First-principles data

Q: What does HISS give for Si on C's site near the interface of nitrided SiO2 on the polar faces of 4H-SiC (3.8 Å into the 4H-SiC from interface 1, the Si face, (0001), of 4H-SiC against nitrided SiO2, at a site bonded to 4 Si) (remark: one site in one model; the same calculation in HSE06 missed its lab check)?
A: The effective correlation energy U (negative for negative-U behavior), charge state +1 is 0.68 eV.